Simulation summary

wurtzite AlN [P63mc], Y on Al's site next to Y on Al's site, charge -1, spin 1/2, about Cs symmetry, nucleus: Al with 4 N at 1.79 to 1.92 Å, 3.28 Å from the atom with the most spin by DD-PBE0 on HSE06 geometries (remark: the isotropic part lacks core polarization) → a_iso(²⁷Al) 10.8 MHz, b(²⁷Al) = (A∥ − A_iso)/2 0.48 MHz
alpha-Al2O3 [R-3c], complex of a zinc atom occupying an aluminum lattice site and a chlorine atom occupying an oxygen lattice site, charge +1, spin 1/2, about C1 symmetry, nucleus: Al with 6 O at 1.82 to 2.01 Å, 1.87 Å from the atom with the most spin by PBEsol on HSE06 geometries (remark: the isotropic part lacks core polarization) → a_iso(²⁷Al) -19.7 MHz, b(²⁷Al) = (A∥ − A_iso)/2 0.65 MHz